Computed values

HSE06 ΔSCF on r2SCAN+rVV10 geometries run on fluorinated (-111) surface of monoclinic HfO2 with 18.3 F atoms per nm², Hf atom (bonded to 4 N, and to F of the surface) of intact adsorbed Hf(NEtMe)4, adsorbed at an areal density of 0.76/nm² (remark: its lab check passed, but had no case like this; the surface is metastable, as it has a lower form; a bond of the surface opens; less sure for a transition metal in a compound) finished: Hf 4f7/2 core-level shift with respect to the substrate line = -2.25 eV
r2SCAN ΔSCF on r2SCAN+rVV10 geometries run on α-cristobalite SiO2(101) with 2.4 OSiMe3 and 2.4 OH per nm², Hf atom (in a molecule with no bond to the surface; bonded to 4 O) of intact adsorbed Hf(OMe)4, coverage 0.61 per nm² (remark: not checked against measurements; one of several forms of this termination; less sure for a transition metal in a compound) finished: core-level hafnium 4f7/2 binding-energy shift relative to Hf bonded to 4 O in gaseous Hf(OMe)4 = -0.37 eV, initial-state part of the Hf 4f7/2 shift (relative to Hf bonded to 4 O in gaseous Hf(OMe)4) = 0.36 eV, final-state (screening) part of the Hf 4f7/2 shift (relative to Hf bonded to 4 O in gaseous Hf(OMe)4) = -0.73 eV
HSE06 ΔSCF on r2SCAN+rVV10 geometries run on OH-terminated m-ZrO2(-111) (4.5 bridging OH nm⁻²), Hf atom (bonded to 3 N and 2 C, and to 2 O of the surface) of intact adsorbed HfCp(NMe2)3, adsorbed at an areal density of 0.75/nm² (remark: not checked against measurements; partly dissociated, with a bond stretched by over 18%; at best metastable, as a reacted form is lower; a bond of the surface opens; less sure for a transition metal in a compound) finished: Hf 4f7/2 core-level shift relative to Hf bonded to 3 N and 5 C in gas-phase HfCp(NMe2)3 = 0.29 eV
r2SCAN ΔSCF on r2SCAN+rVV10 geometries run on amorphous Si2N2O terminated with 1.7 NH2, 3.4 OH and 3.4 NH per nm², Hf atom (bonded to 4 Br, and to 2 N of the surface) of intact adsorbed HfBr4, adsorbed at an areal density of 0.85/nm² (remark: not checked against measurements; one small patch, and a learned potential made the glass; the surface is metastable, as it has a lower form; less sure for a transition metal in a compound) finished: Hf 4f7/2 binding energy shift relative to Hf bonded to 4 Br in gas-phase HfBr4 = -1.76 eV, Hf 4f7/2 XPS shift due to initial-state effects, relative to Hf with 4 bonded Br neighbors in HfBr4 vapor = -0.89 eV, final-state term of ΔBE(Hf 4f7/2) vs. gas-phase HfBr4 (reference Hf bonded to 4 Br) = -0.87 eV